Simulation summary

compound; system; functional; remark; quadrupole coupling C_Q of ⁷¹Ga [MHz]
amorphous InGaZnO₄ quenched at 3 K/ps; Ga atom (bonded to 4 O at 1.84 to 1.88 Å), quenched sample no. 3, free of defects; HSE06 on r2SCAN geometries; "such values missed their lab check; a learned potential made the glass"; 7.6